Crystal; Space group; System; Method; Remark; Result
bismuth (Bi); R-3m, rhombohedral; (11-20) face, A7 structure, 15.9 Å slab, with a stepped cut in a cell of 7.85 × 8.69 Å at 108°, for the outermost Bi atom; r2SCAN; may depend on the slab's thickness; "Bader effective charge Q -0.03 e; nearest-neighbor Bi-Bi distance 3.023 Å"
zirconium nitride (ZrN); Fm-3m, cubic; (210) face, 15.4 Å slab model cleaved along a stepped path, 4.59 Å by 10.25 Å cell, N atom 1.89 Å deeper than the atom nearest the vacuum; r2SCAN; r2SCAN probably overstates the clean faces' magnetism; "Bader effective charge Q -1.86 e; d_min(N-Zr) 2.093 Å; atomic magnetic moment 0.00 Bohr magnetons"